According to DFT-PBEsol, LiBiF₆ (lithium bismuth fluoride) in No. 148 has a shear modulus (Hill average) of 15.58 GPa, a Young's modulus (Hill average) of 35.29 GPa, an elastic constant C11 of 30.61 GPa, an elastic constant C12 of -1.96 GPa and an elastic constant C13 of 13.39 GPa.
At the PET-OMat-S (machine-learned potential) level, Ir₃Ni₂Si₁₀ (iridium nickel silicide) in No. 139 shows a shear modulus (Hill average) of 37.89 GPa, a Young's modulus (Hill average) of 105.6 GPa, an elastic constant C11 of 219.0 GPa, an elastic constant C12 of 112.2 GPa, an elastic constant C13 of 152.9 GPa and an elastic constant C33 of 214.8 GPa.
According to PET-OMat-S (machine-learned potential), Hf₂Ge₂PI in No. 99 has a shear modulus (Hill average) of 46.75 GPa, a Young's modulus (Hill average) of 117.7 GPa, an elastic constant C11 of 180.0 GPa, an elastic constant C12 of 61.87 GPa, an elastic constant C13 of 66.07 GPa and an elastic constant C33 of 72.47 GPa.
According to GFN1-xTB (tight binding), In₄Ga₃AlN₈ (indium gallium aluminum nitride) in No. 6 has a shear modulus (Hill average) of 37.39 GPa and a Young's modulus (Hill average) of 98.14 GPa.